First-principles data

With B3LYP-D4/C-PCM with no outer waters, we obtain for aqueous [CoCl3(OH)]²⁻ (tetrahedral, quartet) an O–H bond length for the most positively charged H of 0.969 Å, a zero-point energy of 38.4 kJ mol⁻¹ and a coordination number of Co of 4. Calculations on [Ga(C<sub>4</sub>H<sub>4</sub>O<sub>5</sub>)(H<sub>2</sub>O)<sub>3</sub>]⁺(aq) (octahedral, singlet, ligand bound by 1 alcohol OH and 2 carboxyl O, protonated at coordinated alcohol O; ligand, in any protonation state: L-malate) with B3LYP-D4/C-PCM with no outer waters yield an O–H bond length for the most positively charged H of 0.974 Å, a zero-point energy of 432.6 kJ mol⁻¹ and a coordination number of Ga of 6. With B3LYP-D4/C-PCM with no outer waters, we obtain for the dication [Ru(C<sub>6</sub>H<sub>5</sub>N<sub>3</sub>)(H<sub>2</sub>O)<sub>5</sub>]²⁺ in water (octahedral, singlet, ligand bound by 1 ring N, protonated at ring N; ligand, in any protonation state: benzotriazole) an O–H bond length for the most positively charged H of 0.972 Å, a zero-point energy of 621.3 kJ mol⁻¹ and a coordination number of Ru of 6. Calculations on [Si(C<sub>2</sub>H<sub>3</sub>O<sub>2</sub>)<sub>2</sub>(OH)<sub>3</sub>]− in water (trigonal bipyramidal, singlet, ligand bound by 2 carboxyl O; ligand, in any protonation state: acetate) with B3LYP-D4/C-PCM with no outer waters yield an O–H bond length for the most positively charged H of 0.968 Å, a zero-point energy of 386.3 kJ mol⁻¹ and a coordination number of Si of 5. With B3LYP-D4/C-PCM with no outer waters, we obtain for [VF<sub>4</sub>(H<sub>2</sub>O)<sub>2</sub>]²⁻ in aqueous solution (distorted octahedral, quartet) an O–H bond length for the most positively charged H of 0.970 Å, a zero-point energy of 142.7 kJ mol⁻¹ and a coordination number of V of 6. With B3LYP-D4/C-PCM with no outer waters, we obtain for aqueous [Ni(C10H8N2)(H2O)4]²⁺ (octahedral, triplet, ligand bound by 2 ring N; ligand, in any protonation state: 2,2′-bipyridine) an O–H bond length for the most positively charged H of 0.971 Å, a zero-point energy of 682.1 kJ mol⁻¹ and a coordination number of Ni of 6. Calculations on [Ti(C<sub>2</sub>H<sub>5</sub>NO<sub>2</sub>)(OH)<sub>3</sub>(H<sub>2</sub>O)<sub>2</sub>]⁺(aq) (distorted octahedral, singlet, ligand bound by 1 carboxyl O, protonated at amine N; ligand, in any protonation state: glycinate) with B3LYP-D4/C-PCM with no outer waters yield an O–H bond length for the most positively charged H of 0.971 Å, a zero-point energy of 445.5 kJ mol⁻¹ and a coordination number of Ti of 6. Calculations on [LaF<sub>2</sub>(H<sub>2</sub>O)<sub>6</sub>]⁺(aq) (dodecahedral, singlet) with B3LYP-D4/C-PCM with no outer waters yield an O–H bond length for the most positively charged H of 0.970 Å, a zero-point energy of 370.5 kJ mol⁻¹ and a coordination number of La of 8. Calculations on the aqueous [Zr(C<sub>2</sub>H<sub>3</sub>O<sub>2</sub>)(OH)<sub>3</sub>(H<sub>2</sub>O)<sub>2</sub>] complex (distorted octahedral, singlet, ligand bound by 1 carboxyl O; ligand, in any protonation state: acetate) with B3LYP-D4/C-PCM with no outer waters yield an O–H bond length for the most positively charged H of 0.971 Å, a zero-point energy of 354.7 kJ mol⁻¹ and a coordination number of Zr of 6. With B3LYP-D4/C-PCM with no outer waters, we obtain for the dication [TiO(C<sub>4</sub>H<sub>6</sub>O<sub>6</sub>)(H<sub>2</sub>O)<sub>4</sub>]²⁺ in water (distorted octahedral, singlet, ligand bound by 1 carboxyl O, protonated at alcohol O ×2 and carboxyl O ×2; ligand, in any protonation state: L-tartrate) an O–H bond length for the most positively charged H of 0.973 Å, a zero-point energy of 576.4 kJ mol⁻¹ and a coordination number of Ti of 6. With B3LYP-D4/C-PCM with no outer waters, we obtain for aqueous [In(C7H6N2)(OH)(H2O)4]²⁺ (octahedral, singlet, ligand bound by 1 ring N, protonated at ring N; ligand, in any protonation state: benzimidazole) an O–H bond length for the most positively charged H of 0.972 Å, a zero-point energy of 609.3 kJ mol⁻¹ and a coordination number of In of 6. With B3LYP-D4/C-PCM with no outer waters, we obtain for the dication [Fe(C<sub>6</sub>H<sub>5</sub>N<sub>3</sub>)(OH)(H<sub>2</sub>O)<sub>4</sub>]²⁺ in water (octahedral, sextet, ligand bound by 1 ring N, protonated at ring N; ligand, in any protonation state: benzotriazole) an O–H bond length for the most positively charged H of 0.972 Å, a zero-point energy of 577.1 kJ mol⁻¹ and a coordination number of Fe of 6. Calculations on the dication [Ni(C<sub>2</sub>H<sub>4</sub>N<sub>4</sub>)(H<sub>2</sub>O)<sub>5</sub>]²⁺ in water (octahedral, triplet, ligand bound by 1 ring N, protonated at ring N; ligand, in any protonation state: 3-amino-1,2,4-triazole) with B3LYP-D4/C-PCM with no outer waters yield an O–H bond length for the most positively charged H of 0.972 Å, a zero-point energy of 532.9 kJ mol⁻¹ and a coordination number of Ni of 6. With B3LYP-D4/C-PCM with no outer waters, we obtain for the aqueous [Cu(C<sub>2</sub>O<sub>4</sub>)(H<sub>2</sub>O)<sub>4</sub>] complex (octahedral, doublet, ligand bound by 2 carboxyl O; ligand, in any protonation state: oxalate) an O–H bond length for the most positively charged H of 0.972 Å, a zero-point energy of 319.9 kJ mol⁻¹ and a coordination number of Cu of 6. Calculations on aqueous [Ru(CH5N)(H2O)5]³⁺ (octahedral, doublet, ligand bound by 1 amine N; ligand, in any protonation state: methylamine) with B3LYP-D4/C-PCM with no outer waters yield an O–H bond length for the most positively charged H of 0.974 Å, a zero-point energy of 522.0 kJ mol⁻¹ and a coordination number of Ru of 6. Calculations on [Mg(H<sub>2</sub>PO<sub>4</sub>)(H<sub>2</sub>O)<sub>5</sub>]⁺(aq) (octahedral, singlet, ligand bound by 1 phosphoryl O, protonated at phosphoryl O ×2; ligand, in any protonation state: phosphate) with B3LYP-D4/C-PCM with no outer waters yield an O–H bond length for the most positively charged H of 0.973 Å, a zero-point energy of 423.4 kJ mol⁻¹ and a coordination number of Mg of 6. With B3LYP-D4/C-PCM with no outer waters, we obtain for [WO(O<sub>2</sub>)<sub>2</sub>(OH)<sub>2</sub>]²⁻ in aqueous solution (distorted pentagonal bipyramidal, singlet, ligand bound by 4 O; ligand, in any protonation state: peroxide) an O–H bond length for the most positively charged H of 0.969 Å, a zero-point energy of 104.4 kJ mol⁻¹ and a coordination number of W of 7. With B3LYP-D4/C-PCM with no outer waters, we obtain for the aqueous [MoO<sub>2</sub>(C<sub>2</sub>H<sub>5</sub>O<sub>2</sub>)(OH)(H<sub>2</sub>O)] complex (distorted octahedral, singlet, ligand bound by 1 alcohol O and 1 alcohol OH, protonated at coordinated alcohol O; ligand, in any protonation state: ethylene glycol) an O–H bond length for the most positively charged H of 0.971 Å, a zero-point energy of 315.3 kJ mol⁻¹ and a coordination number of Mo of 6. With B3LYP-D4/C-PCM with no outer waters, we obtain for the aqueous [Sb(NO<sub>3</sub>)(OH)<sub>2</sub>(H<sub>2</sub>O)<sub>2</sub>] complex (distorted square pyramidal, singlet, ligand bound by 1 O; ligand, in any protonation state: nitrate) an O–H bond length for the most positively charged H of 0.973 Å, a zero-point energy of 232.4 kJ mol⁻¹ and a coordination number of Sb of 5. With B3LYP-D4/C-PCM with no outer waters, we obtain for [RuF₃(OH)₂(H₂O)]⁻(aq) (octahedral, triplet) an O–H bond length for the most positively charged H of 0.973 Å, a zero-point energy of 152.9 kJ mol⁻¹ and a coordination number of Ru of 6. Calculations on the aqueous [SnF<sub>2</sub>(H<sub>2</sub>O)] complex (distorted trigonal pyramidal, singlet) with B3LYP-D4/C-PCM with no outer waters yield an O–H bond length for the most positively charged H of 0.974 Å, a zero-point energy of 70.2 kJ mol⁻¹ and a coordination number of Sn of 3.